A pair made of a hafnium substitutional on aluminum and a titanium substitutional on aluminum in AlN (charge +1, spin 1/2, about Cs symmetry, nucleus: N with 3 Al at 1.88 to 1.93 Å, 1 Ti at 2.04 Å and 1 Hf at 2.90 Å, 2.04 Å from the atom with the most spin) was studied in r²SCAN on HSE06 geometries (remark: in a test radical the isotropic part was over 25% off the all-electron value), where its isotropic ¹⁴N hfcc equals -0.23 MHz and its dipolar hyperfine coupling T of ¹⁴N (A∥ = A_iso + 2T) equals 1.92 MHz.